crystal, symmetry, system, method, remark, ΔE_sub [eV]
Hf7TiC8, P4/mmm, "B substituting for C (site 1 of 4), 1 in 16", rev-vdW-DF2, doubtful: it includes the strain energy of another functional's geometry, 1.18